Calculated properties

Crystal, Case, Method, Remark, Result
"H_i defect in amorphous In-Ga-Zn oxide, cation ratio In:Ga:Zn = 1:3:2", -, r2SCAN, a learned potential made the glass; not checked against measurements; the RPA puts such levels lower in energy, standard deviation over sites of the (+1/-1) transition level (only hydride configurations counted for charge -1) 0.10 eV
appearance of Br⁺ from gaseous ScBr3 under electron impact (co-products: ScBr2 + 2 e⁻), -, B2GP-PLYP-D3(BJ)//ωB97X-D3(BJ), not checked against measurements, thermodynamic threshold (T = 0 K) 16.27 eV
isolated Nb adatom on C40-type NbSi2(10-11) with Si termination, surface atoms displaced to the lowest-energy structure found in the as-cut cell, PBEsol, the same calculation in r2SCAN missed its lab check on pure metals' adatoms; its lowest form is Nb on Si's site plus Si adatom; a lower path may exist; this form of the face wouldn't be stable in equilibrium, energy barrier for migration transverse to [010] from the lowest metastable minimum on the path 1.69 eV
gas-phase reaction Ge(NMe2)3(OH) → Ge(NMe2)2(OH) + NMe2, -, a collision-limit estimate on ωB97M-V//PBE0-D3(BJ), not checked against measurements, log10 of the upper limit to the high-pressure-limit rate constant (s⁻¹) at 200 °C -13.5; log10 of the upper limit to the high-pressure-limit rate constant (s⁻¹) at 300 °C -7.6; log10 of the upper limit to the high-pressure-limit rate constant (s⁻¹) at 400 °C -3.4
gas-phase reaction ScCl3(OH2) → ScCl3 + H2O, -, ωB97M-V//PBE0-D3(BJ), not checked against measurements, BDE_298 120.2 kJ mol⁻¹; Gibbs free energy change of the reaction at 298 K and 1 bar 84 kJ mol⁻¹; Gibbs free energy change of the reaction at 500 K and 1 bar 59 kJ mol⁻¹; Gibbs free energy change of the reaction at 700 K and 1 bar 34 kJ mol⁻¹
H2O adsorbed on Ir(111) precovered with 5.8 O per nm², 1.03 nm² cell, RPBE//rev-vdW-DF2, the same calculation in rev-vdW-DF2 missed its lab check on clean surfaces, ΔE_ads (negative for stable adsorption) -0.27 eV; adsorption energy relative to that on the clean surface (positive = destabilized) -0.19 eV
m-HfO2, "Ru at an interstitial site (Ru(i)), charge -1, spin 1/2, about C1 symmetry, nucleus: Hf with 7 O at 2.04 to 2.24 Å, 4.48 Å from the atom with the most spin", DD-PBE0 on HSE06 geometries, hardly checked against measurements for such a metal; this charge is never the stable one; the isotropic part lacks core polarization, ¹⁷⁷Hf Fermi contact hyperfine interaction 22.1 MHz; b(¹⁷⁷Hf) in A∥ = a + 2b 1.84 MHz
amorphous oxide with a metal composition of In:Ga:Zn = 2:1:1, "O atom (bonded to 2 In and 1 Ga; 3.49 Å from the defect) at an O vacancy holding one H (charge -1; as H on metal; the missing O was bonded to 2 In and 2 Zn; nearest metals Zn at 1.5 Å, Zn at 2.1 Å, In at 2.5 Å, In at 2.5 Å and In at 2.9 Å)", r2SCAN, "such values missed their lab check; a learned potential made the glass; it may ionize in a larger cell; metals trap two of the electrons, and in HSE06 such forms are almost never as stable as charge +1; includes a lasting rearrangement of the glass", ¹⁷O NMR quadrupolar coupling parameter C_Q 4.84 MHz; asymmetry η_Q of the quadrupole coupling tensor 0.83